1. In2AlN3 [P3m1, No. 156], point defect Cd_Al, 1 in every 4 substituted: DFT (r2SCAN) (remark: doubtful: the moment doesn't fit the electron count, so bands are partly filled on this k-mesh) total magnetic moment per cell 0.802 Bohr magnetons, maximum spin magnetic moment on a single atom 0.147 Bohr magnetons
2. Mg4ZnCdO6 [Pm], neutral Mg vacancy (site 2 of 4), 24-atom cell: DFT (r2SCAN) total magnetic moment per cell 2 Bohr magnetons, maximum spin magnetic moment on a single atom 0.388 Bohr magnetons
3. MgCdSn2O6 [R3], Au substituting for Mg, 1 in 4: DFT (PBEsol) total magnetic moment per cell 0.999 Bohr magnetons, maximum spin magnetic moment on a single atom 0.505 Bohr magnetons
4. InGaAlN3 [P3m1, No. 156], point defect Ge_N (next to 1 Ga and 3 In), 1 in every 18 substituted: DFT (PBEsol) (remark: doubtful: the moment doesn't fit the electron count, so bands are partly filled on this k-mesh) total magnetic moment per cell 0.625 Bohr magnetons, maximum spin magnetic moment on a single atom 0.120 Bohr magnetons
5. InGa3Al2N6 [P3m1, No. 156], point defect Ge_N (site 3 of 6), 1 in every 18 substituted: MS2 (remark: doubtful: the moment doesn't fit the electron count, so bands are partly filled on this k-mesh) total magnetic moment per cell 0.869 Bohr magnetons, maximum spin magnetic moment on a single atom 0.101 Bohr magnetons
6. Sc2F3Br3, point defect Se_Br in a sheet, 1 in every 12 substituted: WC total magnetic moment per cell 1 Bohr magnetons, maximum spin magnetic moment on a single atom 0.685 Bohr magnetons
7. Li16Nb2N8O [R-3, No. 148], point defect V_Li^× (next to 5 Li and 4 N), 27 atoms per supercell: DFT (PBE) total magnetic moment per cell 1 Bohr magnetons, maximum spin magnetic moment on a single atom 0.200 Bohr magnetons
8. CaCN2 [R-3m], neutral Cu interstitial, 52-atom cell: DFT (PBE) total magnetic moment per cell 1 Bohr magnetons, maximum spin magnetic moment on a single atom 0.156 Bohr magnetons
9. Ga3Al2P4As [Imm2], neutral Ga vacancy (next to 2 As and 2 P), 30-atom cell: rSCAN (remark: doubtful: the moment doesn't fit the electron count, so bands are partly filled on this k-mesh) total magnetic moment per cell 0.711 Bohr magnetons, maximum spin magnetic moment on a single atom 0.099 Bohr magnetons
10. ordered Mg0.5Zn0.5S0.75Se0.25 [P3m1, No. 156], point defect Sb_S (next to 1 Mg and 3 Zn), 8.33% Sb-doped, at a (0001) biaxial strain of +1.6% (ordered structure's axes): DFT (r2SCAN) (remark: doubtful: the moment doesn't fit the electron count, so bands are partly filled on this k-mesh) total magnetic moment per cell 0.781 Bohr magnetons, maximum spin magnetic moment on a single atom 0.208 Bohr magnetons
11. ordered Ge1.5Si1.5N4 [P-6, No. 174], point defect N_Ge^×, 28 atoms per supercell: WC total magnetic moment per cell 1 Bohr magnetons, maximum spin magnetic moment on a single atom 0.377 Bohr magnetons
12. BiSbTe3, point defect Ti_Sb in a sheet, 1 in every 4 substituted: DFT (PBEsol) total magnetic moment per cell 0.999 Bohr magnetons, maximum spin magnetic moment on a single atom 0.615 Bohr magnetons
13. zincblende boron phosphide, point defect Ge_P, 1 in every 27 substituted: DFT (PBEsol) (remark: doubtful: the moment doesn't fit the electron count, so bands are partly filled on this k-mesh) total magnetic moment per cell 0.725 Bohr magnetons, maximum spin magnetic moment on a single atom 0.059 Bohr magnetons
14. Cd5HgSTe5 [P3m1, No. 156], point defect Sb_Te (site 5 of 5), 1 in every 15 substituted: DFT (PBE) (remark: doubtful: the moment doesn't fit the electron count, so bands are partly filled on this k-mesh) total magnetic moment per cell 0.574 Bohr magnetons, maximum spin magnetic moment on a single atom 0.090 Bohr magnetons
15. GeC3O8 [C2, No. 5], point defect Ga_C (site 2 of 2), 1 in every 6 substituted: DFT (LDA) total magnetic moment per cell 0.988 Bohr magnetons, maximum spin magnetic moment on a single atom 0.101 Bohr magnetons
16. Sc3Al2N5 [Immm], C substituting for N (next to 4 Al and 2 Sc), 10% C: DFT (LDA) (remark: doubtful) total magnetic moment per cell 0.342 Bohr magnetons, maximum spin magnetic moment on a single atom 0.112 Bohr magnetons
17. CdHgZnSe3 [Imm2], neutral Hg vacancy, 30-atom cell: RPBE (remark: doubtful: the moment doesn't fit the electron count, so bands are partly filled on this k-mesh) total magnetic moment per cell 0.872 Bohr magnetons, maximum spin magnetic moment on a single atom 0.064 Bohr magnetons
18. ordered Cs2Hf0.5Zr0.5I6 [R-3m, No. 166], point defect V_Cs^× (site 1 of 2), 36 atoms per supercell: DFT (PBEsol) (remark: doubtful: the moment doesn't fit the electron count, so bands are partly filled on this k-mesh) total magnetic moment per cell 0.862 Bohr magnetons, maximum spin magnetic moment on a single atom 0.075 Bohr magnetons
19. In5Al2N7 [C2, No. 5], point defect V_Al^×, 28 atoms per supercell: DFT (LDA) total magnetic moment per cell 3 Bohr magnetons, maximum spin magnetic moment on a single atom 0.732 Bohr magnetons
20. ordered In0.75Al0.25P0.75As0.25 [R3m, No. 160], point defect V_Al^×, 32 atoms per supercell: DFT (PBE) (remark: doubtful: the moment doesn't fit the electron count, so bands are partly filled on this k-mesh) total magnetic moment per cell 1.889 Bohr magnetons, maximum spin magnetic moment on a single atom 0.141 Bohr magnetons
21. SnSSe [P3m1, No. 156], point defect V_Se^× (site 1 of 2), 24 atoms per supercell: r2SCAN+rVV10 total magnetic moment per cell 0.001 Bohr magnetons, maximum spin magnetic moment on a single atom 0.000 Bohr magnetons
22. In2AlSb2As [P3m1, No. 156], point defect Cd_In (next to 3 As and 1 Sb), 25% Cd-doped: DFT (PBEsol) (remark: doubtful) total magnetic moment per cell 0.001 Bohr magnetons, maximum spin magnetic moment on a single atom 0.000 Bohr magnetons
23. vacancy-ordered double perovskite Cs2PdI6, point defect Ir_Pd, 1 in every 4 substituted: DFT (PBEsol) total magnetic moment per cell 0.996 Bohr magnetons, maximum spin magnetic moment on a single atom 0.186 Bohr magnetons
24. ordered Hf0.75Zr0.25O2 [Pmm2, No. 25], point defect In_Hf (site 1 of 2), 1 in every 6 substituted: DFT (PBE) total magnetic moment per cell 0.933 Bohr magnetons, maximum spin magnetic moment on a single atom 0.116 Bohr magnetons